DFT results

At the r2SCAN level, hexagonal La3WO6(BO3) (space group P63) shows a single-axis rms displacement u_rms (La, 0 K) of 0.033 Å, a single-axis rms displacement u_rms (W, 0 K) of 0.028 Å, a single-axis rms displacement u_rms (B, 0 K) of 0.053 Å and a single-axis rms displacement u_rms (O, 0 K) of 0.060 Å.

At the r2SCAN level, orthorhombic YbCl2 (space group Pbca) shows a single-axis rms displacement u_rms (Yb, 0 K) of 0.039 Å and a single-axis rms displacement u_rms (Cl, 0 K) of 0.059 Å.

According to r2SCAN, rhombohedral Ti2Ru3As2 (space group R3m) has a single-axis rms displacement u_rms (Ti, 0 K) of 0.040 Å, a single-axis rms displacement u_rms (Ru, 0 K) of 0.032 Å and a single-axis rms displacement u_rms (As, 0 K) of 0.037 Å.

According to r2SCAN, tetragonal Rh2UO6 (space group P42/mnm) has a single-axis rms displacement u_rms (Rh, 0 K) of 0.029 Å, a single-axis rms displacement u_rms (U, 0 K) of 0.025 Å and a single-axis rms displacement u_rms (O, 0 K) of 0.055 Å.